At the HISS level, O_i in a-In-Ga-Zn-O (In:Ga:Zn = 1:3:2) (E_F − E_CBM = 0, Δμ = 0 with respect to ½O2) (remark: a learned potential made the glass; not checked against measurements, and a related check on crystals missed) shows a formation energy standard deviation among defect sites, charge 0 of 0.23 eV and a formation energy standard deviation among defect sites, charge -2 of 0.37 eV. At the DFT-HSE06 level, oxygen vacancy in amorphous mixed In–Ga oxide, metal ratio In:Ga = 1:5 (E_F − E_CBM = 0, Δμ = 0 with respect to ½O2) (remark: a learned potential made the glass; not checked against measurements) shows a formation energy standard deviation among defect sites, charge +2 of 0.79 eV and a formation energy standard deviation among defect sites, charge 0 of 0.34 eV. At the HISS level, oxygen vacancy occupied by one hydrogen atom in low-density amorphous InGaZnO4 (ρ = 4.75 g/cm³) (Fermi level at the CB minimum, reservoirs ½O2 and ½H2) (remark: a learned potential made the glass; not checked against measurements) shows a formation energy standard deviation among defect sites, charge +1 of 0.44 eV. At the HSE06 (relaxed in HSE06) level, an O vacancy holding two H in amorphous Ga-Zn oxide (Ga:Zn = 1:5) (Fermi level at the conduction band minimum, against ½O2 and ½H2) (remark: a learned potential made the glass; not checked against measurements) shows a formation energy standard deviation among defect sites, charge +2 of 0.35 eV and a formation energy standard deviation among defect sites, charge 0 of 0.63 eV. According to DFT-r2SCAN, interstitial H in amorphous In-Ga-Zn oxide (In:Ga:Zn = 4:2:3) (Fermi level at the conduction band minimum, against ½H2) (remark: a learned potential made the glass; not checked against measurements; some of its traps are shallow in r2SCAN, and may ionise in a larger cell) has a formation energy standard deviation among defect sites, charge -1 of 0.38 eV. At the DFT-r2SCAN level, an O vacancy holding two H in amorphous In-Ga oxide (In:Ga = 1:2) (Fermi level at the conduction band minimum, against ½O2 and ½H2) (remark: a learned potential made the glass; not checked against measurements) shows a formation energy standard deviation among defect sites, charge +2 of 0.29 eV and a formation energy standard deviation among defect sites, charge 0 of 0.41 eV. According to HISS, O-vacancy defect in a-In-Ga-Zn-O of metal composition In:Ga:Zn = 1:4:1 (atomic) (E_F − E_CBM = 0, Δμ = 0 with respect to ½O2) (remark: a learned potential made the glass; not checked against measurements) has a formation energy standard deviation among defect sites, charge +2 of 0.76 eV. According to HISS, Cl interstitial in amorphous In-Ga-O (In:Ga = 3:1) (E_F − E_CBM = 0, Δμ = 0 with respect to ½Cl2) (remark: a learned potential made the glass; not checked against measurements) has a formation energy standard deviation among defect sites, charge -1 of 0.42 eV. According to HSE06 (relaxed in HSE06), F_i in a-In-Ga-Zn-O (In:Ga:Zn = 1:3:6) (E_F − E_CBM = 0, Δμ = 0 with respect to ½F2) (remark: a learned potential made the glass; not checked against measurements) has a formation energy standard deviation among defect sites, charge -1 of 0.32 eV. According to DD-PBE0, the chlorine-on-oxygen substitutional defect in amorphous indium-gallium-zinc oxide (In:Ga:Zn molar ratio of 1:2:1) (Fermi level at the CB minimum, reservoirs ½Cl2 and ½O2) (remark: a learned potential made the glass; not checked against measurements) has a formation energy standard deviation among defect sites, charge +1 of 0.54 eV. At the HSE06 (relaxed in HSE06) level, the chlorine-on-oxygen substitutional defect in amorphous indium-gallium-zinc oxide (In:Ga:Zn molar ratio of 2:1:2) (Fermi level at the CB minimum, reservoirs ½Cl2 and ½O2) (remark: a learned potential made the glass; not checked against measurements) shows a formation energy standard deviation among defect sites, charge +1 of 0.41 eV. According to HISS, fluorine substituting for oxygen in amorphous indium zinc oxide with In:Zn = 2:1 (Fermi level at the CB minimum, reservoirs ½F2 and ½O2) (remark: a learned potential made the glass; not checked against measurements; some sites trap no further electrons) has a formation energy standard deviation among defect sites, charge +1 of 0.32 eV.